Calculated properties

GeSb2Te4, sheet, -0.75% biaxial strain in its plane by HSE06@PBE (remark: doubtful) -> ionization energy 4.51 eV
CaCu5-type GdCo5, under uniaxial strain of -4.5% in the [0001] direction, other dimensions fixed by WC -> density of states within about 0.2 eV of the Fermi level 1.700 states/eV per atom, spin polarisation near the Fermi level -70.92 %, largest spin moment on one atom 6.778 μB